Computed values

| compound | space group | case | functional | remark | net spin moment [μ_B/atom] |
|---|---|---|---|---|---|
| RbVBr3 | - | (10-10) film, about 13 Å thick, with Cs for the outermost Rb | LDA | - | 0.58 |
| Fe5Ga(100) slab | C2/m | film thickness 3.4 Å | r2SCAN | - | 2.45 |
| Y2RuFe3 | P6_3/mmc | - | r2SCAN | - | 1.14 |
| IrCo | I4_1/amd | - | PBEsol | - | 0.40 |
| WTi2O6(10-10) slab | P-31m | film thickness 8.6 Å | HSE06 | - | 0.22 |
| CaMnRuP2 | F222 | - | r2SCAN | - | 0.30 |
| Pu4SO3F4 | I-42m | - | BEEF-vdW | - | 1.67 |
| monoclinic gadolinium niobate(010) slab | - | film thickness 11.0 Å | r2SCAN | - | 1.17 |
| ScFe4P2 | P42/mnm | - | r2SCAN | - | 1.02 |
| CsCuF3 | P4/mbm | - | PBEsol+SOC | - | 0.04 |
| VSnS4 | Pmn21 | sheet, 2 layers | BEEF-vdW | - | 0.16 |
| Al3NiTe4Br4 | P1 | - | r²SCAN+D3(BJ) | - | 0.08 |
| Ni4MnFe3 | I4/mmm | - | LDA | - | 1.33 |
| TiCo2Sn | P4/mmm | (110) surface, 6.5 Å film | r2SCAN | - | 0.35 |
| Cs2RbMnO4 | Imm2 | - | PBEsol | - | 0.25 |
| K2OsBr6 | C2/m | (001) surface, 11.9 Å film | vdW-DF-C09 | - | 0.22 |
| ZrCrMo5P4 | Amm2 | - | r2SCAN | - | 0.24 |
| Fe3Ga2 | R-3m | (11-20) surface, 4.0 Å film | PBEsol+SOC | - | 1.44 |
| NaOsOCl4 | C2/m | - | v2-sregTM | doubtful | 0.14 |
| åkermanite-type Sr2CuSi2O7 | - | - | LDA | - | 0.08 |
| ZrVS4(010) slab | Pc | film thickness 12.0 Å | HSE03 | - | 0.17 |
| Hf2MnRh(110) slab | Fm-3m | film thickness 11.2 Å | r2SCAN | - | 0.29 |
| CmCl3(10-10) slab | P6_3/m | film thickness 6.4 Å | HSE12 | - | 1.75 |
| MnCoB2(010) slab | Pmc2_1 | film thickness 7.9 Å | HSE06 | doubtful: the cells may be in different spin or electronic states, so their differences needn't come from the stated change | 1.01 |
| Ta2VO6 | P-31m | - | LDA+U | - | 0.33 |
| NpPt | Cmcm | - | rMS-RPBEl | - | 1.97 |
| HfFe2Ge(110) slab | Fm-3m | film thickness 4.2 Å | LDA+SOC | - | 0.28 |
| CrAl4(001) slab | I4/m | film thickness 10.3 Å | LDA | doubtful | 0.04 |
| Pd2AuCu2 | - | slab model of the (001) surface, thickness ≈ 9 Å, indexed as {110} in the underlying tetragonal cell, Ni substituted for the outermost Pd | PBEsol | - | 0.06 |
| HoVO4 | I41/amd | (110) surface, 5.0 Å film | r2SCAN | - | 0.67 |
| Fe2CoPtB2 | Fmm2 | - | HSE06 | - | 1.15 |
| Ti4MnBi2(100) slab | I4/mcm | film thickness 10.4 Å | rMS-RPBEl | - | 0.14 |